Ca$_{5}$NpN$_{5}$ in C2/m, No. 12, 237Np Mössbauer spectrum by r2SCAN -> δ(Np) relative to NpAl$_{2}$ -47 mm/s